Ag$_4$AuGa (Amm2) by r2SCAN meta-GGA -> Ag 4d PDOS at E$_F$ (states/eV/Ag atom) 0.044, Au 5d PDOS at E$_F$ (states/eV/Au atom) 0.059, Ga 4s PDOS at E$_F$ (states/eV/Ga atom) 0.098, Ga 4p PDOS at E$_F$ (states/eV/Ga atom) 0.41
HfTiPdAu (P4mm) by r2SCAN meta-GGA -> plasma energy 3.92 eV, v$_F$,rms 4.45 ×10⁵ m/s, λ × ρ$_0$ 14.6 ×10⁻¹⁶ Ω m², min. plasma freq. 3.19 eV, max. plasma freq. 4.23 eV, product of resistivity and electron mean free path along the most favourable axis 12.7 ×10⁻¹⁶ Ω m²
Mg$_7$Zn$_2$In$_2$ (C2/m) by r2SCAN meta-GGA -> L* 94, a* (CIELAB colour) 0.00, CIE b* -1, CIE 1976 a,b chroma 1
Re$_3$Fe$_2$ (P4$_1$32) by r2SCAN meta-GGA -> ΔH$_f$ 0.10 eV per atom
Cr$_3$Ga$_4$ (C2/m) by r2SCAN meta-GGA -> average QTAIM atomic volume of Cr 12.9 Å^3, average QTAIM atomic volume of Ga 17.5 Å^3
Tl4TeS (C2/c) by r2SCAN+rVV10 -> average Tl Bader charge 0.42 e, average Te Bader charge -0.73 e, average S Bader charge -0.96 e
Mg3Pd4Ga7 (C2/m) by r2SCAN meta-GGA -> absorption cross section per particle volume (C$_{abs}$/V) for a small sphere immersed in water, 400 to 700 nm 15 μm²/μm³, absorption cross section per particle volume (C$_{abs}$/V) for a small sphere immersed in water, 700 to 1350 nm 5.1 μm²/μm³
Y$_2$Pd$_3$GaSn$_4$ (P$\bar{4}$m2) by r2SCAN meta-GGA -> electronic density of states at the Fermi level N(E$_F$) 0.23 per eV per atom
orthorhombic francium gold oxide (FrAuO2) (Cmcm, #63) by r2SCAN+rVV10 -> ΔH$_f$ -0.87 eV per atom
Na$_2$HoPuTe$_4$ (P2/m) by r2SCAN+rVV10 -> minimum Ho–Te interatomic distance 3.07 Å, minimum Pu–Te interatomic distance 3.13 Å, minimum Na–Te interatomic distance 3.19 Å
YAl$_8$ (Pnma) by r2SCAN meta-GGA -> Y 4d PDOS per atom integrated over occupied states 2.4, occupied Y 4d band centre relative to E$_F$ -2.25 eV, Al 3p PDOS per atom integrated over occupied states 2.1, occupied Al 3p band centre relative to E$_F$ -3.93 eV
Sr$_3$LaCr$_2$Mo$_2$O$_{12}$ (Pm) by r2SCAN+U shifted to the HSE06 gap -> principal index of refraction at λ = 589 nm with vibration direction 14° from c 2.14, refractive index along the b axis at 589 nm 2.18, n(589 nm) at 14° from the a axis 2.19
Ca$_2$MgIn (Cmcm) by r2SCAN meta-GGA -> modulus of elasticity in shear 22.9 GPa, E 55.7 GPa, ν 0.22, density ρ 3.03 g/cm3, bulk modulus 32.8 GPa, universal elastic anisotropy (A$_U$) 0.65
CsTiI$_3$ (C2/c) by r2SCAN+U+rVV10 shifted to the HSE06 gap -> long-wavelength refractive index 2.00, ε$_{inf}$ 4.02, n(589 nm) 2.08, zero-frequency electronic birefringence Δn(0) 0.034, optical birefringence at 589 nm 0.045, direct optical absorption onset E$_{onset}$ at 1 μm⁻¹ 2.70 eV
CuC$_{10}$N$_2$H$_6$I$_4$Br$_2$ (P$\bar{1}$) by r2SCAN+rVV10 -> 11 component of the elastic stiffness tensor in Voigt notation 25.8 GPa, 12 component of the elastic stiffness tensor in Voigt notation 4.8 GPa, 13 component of the elastic stiffness tensor in Voigt notation 15.6 GPa, 22 component of the elastic stiffness tensor in Voigt notation 25.4 GPa, 23 component of the elastic stiffness tensor in Voigt notation 6.3 GPa, 33 component of the elastic stiffness tensor in Voigt notation 18.8 GPa
Y$_2$GaSi (Amm2) by r2SCAN meta-GGA -> 44 component of the elastic stiffness tensor in Voigt notation 55.7 GPa, 55 component of the elastic stiffness tensor in Voigt notation 51.7 GPa, 66 component of the elastic stiffness tensor in Voigt notation 88.5 GPa